First-principles data

GeIn<sub>4</sub>STe<sub>6</sub> (space group P-3m1) by rVV10 => mean atomic volume 30.5 Å³ per atom
AgCd<sub>2</sub>AlTe<sub>4</sub> (space group I-42m), at 1.5 GPa by HSE06 => mean atomic volume 32.0 Å³ per atom